Computed values

Calculations on aluminum at an interstitial site (Al_i) in 2H-WSe2 with G0W0 from r2SCAN + r2SCAN+rVV10 relaxation energies (remark: a lower state may be missing; not converged with the cell's size; not checked against measurements) yield a transition level ε(+/2+) measured from the VBM of 0.16 eV.
Calculations on an yttrium substitutional on scandium (YSc) in ScAl7N8 [Cm] (chemically ordered alloy) with r2SCAN with HSE06 band edges + a polaron self-interaction correction (remark: less sure for a partly filled d or f shell; the host's gap may be too narrow) yield a transition level ε(0/+) measured from the VBM of 0.81 eV and a transition level ε(0/+) measured down from the CBM of 4.54 eV.
With r2SCAN with HSE06 band edges, we obtain for rhenium on a lattice site (ReC) in C [Fd-3m] (remark: not converged with the cell's size; spin-orbit coupling matters here, and is left out; less sure for a partly filled d or f shell; the host's gap may be too narrow) a transition level ε(-/0) measured from the VBM of 3.28 eV and a transition level ε(-/0) measured down from the CBM of 2.02 eV.
With DD-RSH-CAM, we obtain for a chromium substitutional on gallium (CrGa) in wurtzite GaN (remark: less sure for a partly filled d or f shell; this method missed its lab check) a transition level ε(0/+) measured from the VBM of 1.93 eV, a transition level ε(0/+) measured down from the CBM of 1.71 eV, a transition level ε(-/0) measured from the VBM of 3.25 eV and a transition level ε(-/0) measured down from the CBM of 0.38 eV.
With r²SCAN, we obtain for a zinc substitutional on silicon (ZnSi) in zinc-blende SiGe (ordered alloy, lowest-energy configuration for each charge state) (remark: not checked against measurements) a transition level ε(-/0) measured from the VBM of 0.04 eV, a pressure coefficient of ε(0/-1) − EV of -2 meV/GPa and a shift per unit pressure of the (0/-1) trap depth measured from the conduction band edge, EC − ET of -16 meV/GPa.
With HSE, we obtain for Re on Hf's site beside a vacancy of S in free-standing monolayer 1T-HfS2 (remark: such values missed their lab check) a transition level ε(+/2+) measured from the VBM of 0.96 eV, a transition level ε(+/2+) measured down from the CBM of 1.22 eV, an ε(+2/+1) vs. vacuum of -6.10 eV, a transition level ε(0/+) measured from the VBM of 1.32 eV, a transition level ε(0/+) measured down from the CBM of 0.86 eV and an ε(+1/0) vs. vacuum of -5.74 eV.
With DD-RSH-CAM, we obtain for chlorine at an interstitial site (Cl_i) in rutile MgF2 [P4_2/mnm] (remark: a lower state may be missing; the host's gap may be too wide; this method missed its lab check) a transition level ε(-/+) measured from the VBM of 6.56 eV and a transition level ε(-/+) measured down from the CBM of 7.65 eV.
Calculations on a molybdenum substitutional on tantalum (MoTa) in B-Ta2O5 with DD-RSH-CAM (remark: not converged with the cell's size; less sure for a partly filled d or f shell; a charge may not be stable) yield a transition level ε(3-/2-) measured from the VBM of 5.37 eV and a transition level ε(3-/2-) measured down from the CBM of 0.28 eV.